Computed values

## Bi(HSeO$_{3}$)(SeO$_{3}$) (Cmc2$_{1}$, no. 36), p-type conduction
HSE06 with spin–orbit coupling results
thermopower at 300 K for a doping level of 1e+18 cm⁻³: 651 μV K⁻¹
thermopower at 300 K for a doping level of 1e+19 cm⁻³: 454 μV K⁻¹
thermopower at 300 K for a doping level of 1e+20 cm⁻³: 260 μV K⁻¹
thermopower at 300 K for a doping level of 1e+21 cm⁻³: 101 μV K⁻¹

## Mg(IO$_{3}$)$_{2}$ (magnesium iodate) (P2$_{1}$, no. 4), electron transport
r2SCAN with spin–orbit coupling results
thermopower at 900 K for a doping level of 1e+18 cm⁻³: -752 μV K⁻¹
thermopower at 900 K for a doping level of 1e+19 cm⁻³: -553 μV K⁻¹
thermopower at 900 K for a doping level of 1e+20 cm⁻³: -356 μV K⁻¹
thermopower at 900 K for a doping level of 1e+21 cm⁻³: -162 μV K⁻¹

## BaCu$_{2}$Se$_{2}$ (I4/mmm, no. 139)
HSE06 with spin–orbit coupling results
intrinsic Seebeck coefficient at 600 K: -335 μV K⁻¹
intrinsic Seebeck coefficient at 900 K: -308 μV K⁻¹

## Mg$_{2}$ZnCrN$_{4}$ (I$\bar{4}$2m, no. 121)
r2SCAN with spin–orbit coupling results
remark: The undoped crystal's own electrons and holes change the coefficient by 10 μV/K or more up to 10¹⁹ per cm³ at 900 K, and the second set's often at heavier doping and lower temperature too. Those values hang on the gap, and on giving electrons and holes the same relaxation time. r2SCAN usually makes a gap too narrow. HSE06 gives these bands a gap of 1.91 eV
intrinsic Seebeck coefficient at 600 K: -216 μV K⁻¹
intrinsic Seebeck coefficient at 900 K: -155 μV K⁻¹

## Ba$_{4}$Mn$_{3}$O$_{10}$ (Cmce, no. 64)
r2SCAN+U results
linear thermal expansion coefficient α$_{a}$ at 300 K: 10.3 ppm/°C
α$_{b}$ (300 K): 15.0 ppm/°C
axial thermal expansivity α$_{c}$ at 300 K: 8.5 ppm/°C

## Al$_{2}$CTe (I$\bar{4}$2d, no. 122)
DFT (r2SCAN) results
remark: signs depend on the cell's orientation
electronic part of the linear electro-optic coefficient r$_{41}$: 1.30 pm/V
electronic part of the linear electro-optic coefficient r$_{63}$: 1.18 pm/V

## Ba$_{4}$ZrAs$_{4}$ (P4$_{2}$/nmc, no. 137), at T = 300 K
r2SCAN+rVV10 results
third-order force as a percentage of the second-order force for classical thermal displacements: 19
percentage share of four-phonon interactions in the scattering of heat-conducting phonons: 7
percentage contribution of tunneling to thermal conductivity: 11

## BaSr$_{2}$GaO$_{4}$F (I4/mcm, no. 140), p-type conduction
r2SCAN with spin–orbit coupling results
thermopower at 300 K for a doping level of 1e+18 cm⁻³: 713 μV K⁻¹
thermopower at 300 K for a doping level of 1e+19 cm⁻³: 514 μV K⁻¹
thermopower at 300 K for a doping level of 1e+20 cm⁻³: 318 μV K⁻¹
thermopower at 300 K for a doping level of 1e+21 cm⁻³: 132 μV K⁻¹